Simulation summary

With PET-OMat-S (machine-learned potential), we obtain for SnPbSi (space group Cm) a modulus of rigidity (Hill average) of 20.26 GPa and a modulus of elasticity (Hill average) of 51.80 GPa. With SevenNet-l3i5 (machine-learned potential), we obtain for HfZrN2 (space group C2/m) (C2/m order) a modulus of rigidity (Hill average) of 122.3 GPa, a modulus of elasticity (Hill average) of 316.3 GPa, a highest zone-center phonon frequency of the computed cell of 487.8 cm⁻¹, an E − E(C2 ordering) of -0.013 meV per atom, a νH of 0.293 and an isotropic aggregate VP of 6.355 km s⁻¹. With MACE-MPA-0 (machine-learned potential), we obtain for rhombohedral ordered RuGe0.25Si0.75 (space group R3) a modulus of rigidity (Hill average) of 107.2 GPa, a modulus of elasticity (Hill average) of 266.0 GPa, a second-order elastic constant C11 of 341.5 GPa, a second-order elastic constant C12 of 110.4 GPa, a second-order elastic constant C13 of 73.09 GPa and a second-order elastic constant C33 of 341.1 GPa. Calculations on TaNbN2 (space group P-3m1) with PET-OMAD-S (machine-learned potential) yield a modulus of rigidity (Hill average) of 179.7 GPa, a modulus of elasticity (Hill average) of 450.5 GPa, a second-order elastic constant C11 of 525.9 GPa, a second-order elastic constant C12 of 202.6 GPa, a second-order elastic constant C13 of 186.4 GPa and a second-order elastic constant C33 of 539.2 GPa.